Calculated properties

r²SCAN run on TlSr2O3Br (P-6m2) finished: volume per atom = 20.7 A^3/atom
r²SCAN run on CuMg3O4 (I4/mcm) finished: volume per atom = 9.3 A^3/atom
r2SCAN+U run on CdMnOF2 (Cc) finished: volume per atom = 13.2 A^3/atom
PBE run on RbIF6 (P63mc, No. 186) finished: volume per atom = 37.4 A^3/atom